Simulation summary

According to PBEsol, Mn1 P2 Ru1 Sr1 (space group I$\bar{4}$m2) (remark: not the ground state) has an energy of formation of -0.86 eV/atom.
At the RPA@PBEsol level, Hf2 Mo1 (space group I4/mmm) (remark: doubtful: it includes the strain energy of another functional's geometry) shows an energy of formation of 0.02 eV/atom.
According to r2SCAN, N6 Nb3 Ti2 Zr1 (space group P4/mmm) has an energy of formation of -1.51 eV/atom.
At the r2SCAN level, nickel sulphide (NiS) (space group Fm$\bar{3}$m) shows an energy of formation of -0.33 eV/atom. In the lab, NiS (α) shows a formation enthalpy of -82 kJ/mol, or -0.425 eV/atom.
At the RPA@r2SCAN level, Ba2 Ca1 O6 Se1 (space group Fm$\bar{3}$m) shows an energy of formation of -2.44 eV/atom.
According to TPSS, Al1 In1 Sc1 Zr1 (space group I4/mmm) (remark: doubtful: it includes the strain energy of another functional's geometry) has an energy of formation of -0.42 eV/atom.
At the PBEsol level, Be1 S3 Te1 Zn3 (space group Cm) shows an energy of formation of -0.72 eV/atom.
At the PET-OMat-S (machine-learned potential) level, Ag2 Ge1 S2 Se1 (space group Cmc2$_1$) shows an energy of formation of -0.23 eV/atom.
According to HSE06, B2 Ga1 N2 P1 (space group P3m1) (remark: doubtful: it includes the strain energy of another functional's geometry) has an energy of formation of -0.13 eV/atom.
According to MS-PBEl, Cu6 Ge2 S1 (space group P$\bar{6}$2m) (remark: doubtful: it includes the strain energy of another functional's geometry) has an energy of formation of 0.12 eV/atom.
At the LDA level, Hf1 O8 V3 (space group Immm) (remark: doubtful: it includes the strain energy of another functional's geometry) shows an energy of formation of -3.05 eV/atom.
At the LDA level, Ge4S7O (space group P1) shows an energy of formation of -0.53 eV/atom.